Computed values

Within HSE06 hybrid DFT, ZrSeTe (space group C2/m, no. 12) (remark: doubtful) is found to have a calculated smallest direct gap of 0.446 eV.